formula, space group, method, C_abs/V of a small sphere in water (400–700 nm) [μm²/μm³], C_abs/V of a small sphere in water (700–1350 nm) [μm²/μm³]
Y2FePtC, No. 123, DFT (r2SCAN), 18, 7.0
BaAu4Al8Si, No. 99, DFT (r2SCAN), 15, 7.4
Bi2Fe2O7, No. 227, r²SCAN+U, 12, 8.8
Ca3Y3Ge4, No. 38, DFT (r2SCAN), 14, 4.5
Zr2BiSb2, No. 127, DFT (r2SCAN), 12, 4.7
Rb2Tl2Te3, No. 12, r²SCAN+rVV10, 19, 2.3
Cu2CoO4, No. 227, r²SCAN+U, 19, 2.0
La2MnZnC, No. 123, DFT (r2SCAN), 22, 6.2